First-principles data

Mo12Gd7TlO48 (Cm) was studied in r2SCANh, where its r2SCANh band gap equals 3.84 eV.
Within r2SCANh, MgFe2Ti2SnP6O24 (R3) is found to have a r2SCANh band gap of 2.25 eV and an Eg,dir − Eg (r2SCANh) of 0.03 eV.